Simulation summary

With B3LYP-D4/C-PCM with no outer waters, we obtain for the aqueous species Ce(C2O4)(OH)(H2O)5⁺ (square antiprismatic, singlet, ligand bound by 2 carboxyl O; ligand, in any protonation state: oxalate) a minimum Ce–O_carboxyl bond distance of 2.316 Å, a largest distance from Ce to a coordinated carboxyl O atom of 2.323 Å, a bond length R(Ce–OH) of 2.076 Å, a shortest bond distance between cerium and an aqua ligand of 2.524 Å and a greatest cerium–oxygen bond length to an aqua ligand of 2.560 Å. Calculations on aqueous [Ce(C3H2O4)2(H2O)4] (square antiprismatic, singlet, ligand bound by 4 carboxyl O; ligand, in any protonation state: malonate) with B3LYP-D4/C-PCM with no outer waters yield a minimum Ce–O_carboxyl bond distance of 2.255 Å, a largest distance from Ce to a coordinated carboxyl O atom of 2.264 Å, a shortest bond distance between cerium and an aqua ligand of 2.534 Å and a greatest cerium–oxygen bond length to an aqua ligand of 2.583 Å.